Simulation summary

crystal & case & theory & remark & shortest bond from adsorbate S to surface Ta [Å] \\
\hline
SF4 adsorbed on bare cubic TaN(100), distorted & coverage 0.65 per nm², reacted: split into S (on Ta) and 4 × F (on Ta), 4 S-F bonds opened & vdW-DF2 & the thin slab distorts; the surface is metastable, as it has a lower form & 2.18 \\